transition-state theory on PBEsol with r2SCAN+rVV10's prefactor gives a single adsorbed silver atom on (110)-oriented copper strained 3% in biaxial tension (remark: not checked against measurements) a rate per path of hopping in the second easiest direction (25 °C) of 3e-06 s⁻¹, a rate per path of hopping in the second easiest direction (100 °C) of 0.012 s⁻¹, a rate per path of hopping in the second easiest direction (250 °C) of 150 s⁻¹ and a rate per path of hopping in the second easiest direction (400 °C) of 27000 s⁻¹.